Computed values

Crystal, Space group, System, Method, Remark, Migration barrier at a hydrostatic volumetric strain of -1.5% [eV], Migration barrier at a hydrostatic volumetric strain of +1.5% [eV], "Activation energy for migration in the most favorable orientation, (001) biaxial strain of -2% [eV]", "Activation energy for migration in the most favorable orientation, (001) biaxial strain of +2% [eV]", Lowest migration barrier over all orientations with uniaxial stress along [110] giving -1% strain [eV], Lowest migration barrier over all orientations with uniaxial stress along [110] giving +1% strain [eV]
cubic scandium oxide, "Ia3̄, No. 206", "diffusion of the Ga_Sc-Vac_Sc complex, path: the lowest for long-range travel, charge -3", r2SCAN, a rival form or path lies close; not checked against measurements, 2.194, 2.273, 1.997, 2.176, 2.165, 2.222